1. CaPd4Al8 (space group I4/mmm): r2SCAN principal component of the electric field gradient at the calcium site 0.86 ×10²¹ V/m², Ca-site field-gradient asymmetry parameter 0.00, size of the Ca NMR quadrupolar coupling C_Q 0.845 MHz, Ca NQR frequency ν_NQR (highest line) 0.181 MHz, principal component of the electric field gradient at the palladium site -5.39 ×10²¹ V/m², Pd-site field-gradient asymmetry parameter 0.21
2. C8H3NOS2 (space group P21/c): r2SCAN+rVV10 principal component of the electric field gradient at the oxygen site -12.7 ×10²¹ V/m², O-site field-gradient asymmetry parameter 0.17, size of the O NMR quadrupolar coupling C_Q 7.88 MHz, O NQR frequency ν_NQR (highest line) 2.35 MHz, principal component of the electric field gradient at the nitrogen site -8.11 ×10²¹ V/m², N-site field-gradient asymmetry parameter 0.17
3. DyRh2B2C (space group I4/mmm): r2SCAN principal component of the electric field gradient at the carbon site -2.79 ×10²¹ V/m², C-site field-gradient asymmetry parameter 0.00
4. La2Pd3Sn5 (space group Ibam): r2SCAN principal component of the electric field gradient at the lanthanum site -2.72 ×10²¹ V/m², La-site field-gradient asymmetry parameter 0.37, size of the La NMR quadrupolar coupling C_Q 13.5 MHz, La NQR frequency ν_NQR (highest line) 2.86 MHz
5. CaLaGe2 (space group Amm2): r2SCAN principal component of the electric field gradient at the calcium site 0.52 ×10²¹ V/m², Ca-site field-gradient asymmetry parameter 0.07, size of the Ca NMR quadrupolar coupling C_Q 0.509 MHz, Ca NQR frequency ν_NQR (highest line) 0.109 MHz, principal component of the electric field gradient at the lanthanum site -4.96 ×10²¹ V/m², La-site field-gradient asymmetry parameter 0.35
6. BaTi5O11 (space group P21/c): r2SCAN principal component of the electric field gradient at the barium site 3.86 ×10²¹ V/m², Ba-site field-gradient asymmetry parameter 0.43, size of the Ba NMR quadrupolar coupling C_Q 22.0 MHz, Ba NQR frequency ν_NQR (highest line) 11.3 MHz
7. C19H14BrNO5 (space group P21): r2SCAN+rVV10 principal component of the electric field gradient at the nitrogen site -3.23 ×10²¹ V/m², N-site field-gradient asymmetry parameter 0.19, size of the N NMR quadrupolar coupling C_Q 1.59 MHz, N NQR frequency ν_NQR (highest line) 1.27 MHz, principal component of the electric field gradient at the bromine site 74.8 ×10²¹ V/m², Br-site field-gradient asymmetry parameter 0.13
8. Cs2TlLaO4 (space group I-4): r2SCAN+rVV10 principal component of the electric field gradient at the thallium site 22.3 ×10²¹ V/m², Tl-site field-gradient asymmetry parameter 0.00, principal component of the electric field gradient at the lanthanum site 12.0 ×10²¹ V/m², La-site field-gradient asymmetry parameter 0.00, size of the La NMR quadrupolar coupling C_Q 59.7 MHz, La NQR frequency ν_NQR (highest line) 12.8 MHz
9. Y2NiPt (space group P21/m): r2SCAN principal component of the electric field gradient at the nickel site -3.48 ×10²¹ V/m², Ni-site field-gradient asymmetry parameter 0.58, size of the Ni NMR quadrupolar coupling C_Q 13.6 MHz, Ni NQR frequency ν_NQR (highest line) 7.19 MHz
10. RbCaUBr6 (space group P-31c): r2SCAN+U principal component of the electric field gradient at the rubidium site -0.31 ×10²¹ V/m², Rb-site field-gradient asymmetry parameter 0.00, size of the Rb NMR quadrupolar coupling C_Q 1.00 MHz, Rb NQR frequency ν_NQR (highest line) 0.501 MHz, principal component of the electric field gradient at the calcium site -0.02 ×10²¹ V/m², Ca-site field-gradient asymmetry parameter 0.00
11. Sr2NiSi (space group R3m): r2SCAN+rVV10 principal component of the electric field gradient at the nickel site 3.66 ×10²¹ V/m², Ni-site field-gradient asymmetry parameter 0.00, size of the Ni NMR quadrupolar coupling C_Q 14.3 MHz, Ni NQR frequency ν_NQR (highest line) 7.16 MHz, principal component of the electric field gradient at the silicon site 1.67 ×10²¹ V/m², Si-site field-gradient asymmetry parameter 0.00
12. Ca3CoC4 (space group C2/m): r2SCAN principal component of the electric field gradient at the cobalt site -12.3 ×10²¹ V/m², Co-site field-gradient asymmetry parameter 0.44, size of the Co NMR quadrupolar coupling C_Q 125 MHz, Co NQR frequency ν_NQR (highest line) 26.3 MHz
13. La2GaSi3 (space group Imm2): r2SCAN principal component of the electric field gradient at the gallium site -3.24 ×10²¹ V/m², Ga-site field-gradient asymmetry parameter 0.96, size of the Ga NMR quadrupolar coupling C_Q 13.4 MHz, Ga NQR frequency ν_NQR (highest line) 7.65 MHz
14. Ba2In2Sn3 (space group C2/m): r2SCAN principal component of the electric field gradient at the barium site 3.56 ×10²¹ V/m², Ba-site field-gradient asymmetry parameter 0.81, size of the Ba NMR quadrupolar coupling C_Q 20.3 MHz, Ba NQR frequency ν_NQR (highest line) 11.2 MHz, principal component of the electric field gradient at the indium site -6.59 ×10²¹ V/m², In-site field-gradient asymmetry parameter 0.38
15. CrMnP (space group Pnma): r2SCAN principal component of the electric field gradient at the chromium site 2.28 ×10²¹ V/m², Cr-site field-gradient asymmetry parameter 0.93, size of the Cr NMR quadrupolar coupling C_Q 8.27 MHz, Cr NQR frequency ν_NQR (highest line) 4.69 MHz, principal component of the electric field gradient at the manganese site -2.73 ×10²¹ V/m², Mn-site field-gradient asymmetry parameter 0.26
16. K2IrH2F8 (space group P21/c): r2SCAN principal component of the electric field gradient at the potassium site -1.10 ×10²¹ V/m², K-site field-gradient asymmetry parameter 0.27, size of the K NMR quadrupolar coupling C_Q 1.60 MHz, K NQR frequency ν_NQR (highest line) 0.811 MHz, principal component of the electric field gradient at the hydrogen site 2.78 ×10²¹ V/m², H-site field-gradient asymmetry parameter 0.02